{"compound": "ZrNi2Cu", "space_group": "I4/mmm", "method": "SevenNet-0 (machine-learned potential)", "lowest optical phonon at the zone centre (negative if imaginary) [cm⁻¹]": 134.6}
{"compound": "tetragonal CH₄N₂Se", "space_group": "P4/nmm, no. 129", "system": "pressure: 2 GPa", "method": "GLLB-SC", "calculated smallest direct gap [eV]": 5.987}
{"compound": "monoclinic V₂AgScO₇", "space_group": "C2, no. 5", "method": "HSE", "calculated band gap [eV]": 3.5}
{"compound": "triclinic C₂₀H₁₇ClN₂O₄", "space_group": "P1, no. 1", "system": "pressure: 4.5 GPa", "method": "HSE06+D3(BJ)", "calculated smallest direct gap [eV]": 3.885}